DFT results

SevenNet-l3i5 (machine-learned potential) run on SnLa2TiO6 (R-3) finished: bulk modulus B0 = 91 GPa
DFT-PBE run on CuAl7 (Cmmm) finished: ρ = 3.309 g/cc, mean NN distance = 2.736 Å, lattice parameter a = 7.862 Å, lattice parameter b = 11.51 Å, c-axis lattice parameter = 2.799 Å, average nearest-neighbor distance at the 12-coordinate Cu site = 2.764 Å
DFT-PBEsol run on hafnium titanate (HfTiO4) (Pc), +0.75% uniaxial strain along [001] finished: hole effective mass mh* harmonically averaged over directions = 1.133 m0, elastic strain energy = 0.532 meV per atom, uniaxial stress (tension positive) = 2.399 GPa
DFT-PBE run on C14 HfFe2, +0.75% uniaxial strain along [0001] finished: volume per atom = 14.2 Å³ per atom
PW91 run on WAs (I41md) finished: DOS near EF (about ±0.2 eV) = 0.642 states/eV per atom, average Fermi velocity = 4.012 10⁵ m/s
MEAM (force field) run on D022 VPt3 (I4/mmm), -2% uniaxial strain along [110] finished: elastic strain energy = 4.999 meV per atom, uniaxial stress (tension positive) = -5.601 GPa
GFN1-xTB (tight binding) run on Sn2GeSi (R3m), +2.4% uniaxial strain along [11-20] finished: elastic strain energy = 0.625 meV per atom, uniaxial stress (tension positive) = 0.461 GPa
GFN1-xTB (tight binding) run on cooperite (platinum(II) sulfide), +1.5% biaxial strain in the (100) plane (remark: without LO-TO splitting) finished: highest phonon wavenumber at q = 0 (without LO–TO splitting) = 363 cm^-1
DFT-PBEsol run on TiFePt2Ni4 (Pmmm), on the lattice of MnFePt2Ni4 finished: DOS near EF (about ±0.2 eV) = 0.568 states/eV per atom, spin polarisation near the Fermi level = -39.80 %, largest local spin magnetic moment μ_spin = 3.118 Bohr magnetons
r²SCAN+SOC run on CuC2N2Te2, sheet (remark: doubtful) finished: WF = 4.05 eV
DFT-PBEsol run on antiperovskite La3InN (Pm-3m) finished: bulk modulus B0 = 75 GPa
SCAN run on PdAl (R-3m) finished: DOS near EF (about ±0.2 eV) = 0.257 states/eV per atom, average Fermi velocity = 10.16 10⁵ m/s
PET-OMat-S (machine-learned potential) run on Zr3Si3N8 (R3), +1.2% biaxial strain in the (0001) plane finished: volume per atom = 12.2 Å³ per atom
PET-OMat-S (machine-learned potential) run on open-framework silicon (Si24) (Cmcm) finished: minimum optical phonon frequency ω_min at the Γ point (imaginary modes negative) = 57.66 cm^-1
DFT (r2SCAN) run on Sc4Al3N7 (R-3m), -4.5% biaxial strain in the (0001) plane finished: calculated electronic band gap = 0.63 eV
DFT-PBE run on IrCu2Al3 (Cmmm), +3.6% biaxial strain in the (001) plane finished: DOS near EF (about ±0.2 eV) = 0.292 states/eV per atom